InGaZnO4 (amorphous), Zn atom (bonded to 4 O; 2.85 Å from the defect) at an O vacancy holding two H (charge +2; as one H on metal and a hydroxyl; the missing O was bonded to 3 In and 1 Zn; nearest metals In at 1.8 Å, Zn at 2.0 Å, In at 2.4 Å, In at 2.6 Å and Ga at 3.5 Å) by LAK on r²SCAN geometries (remark: such values missed their lab check; a learned potential made the glass; includes a lasting rearrangement of the glass; the sign means little, as η is near 1) => C_Q(⁶⁷Zn) -9.0 MHz